Calculations on Rh$_{3}$CuNi$_{4}$ (P4/mmm) with DFT-PBEsol yield a magnetic moment of 0.07 μB per atom. Calculations on Sc3TiCu4 (P4/mmm) with MACE-MPA-0 (machine-learned potential) (remark: without LO-TO splitting) yield a highest-frequency Γ mode without LO–TO splitting of 176 1/cm.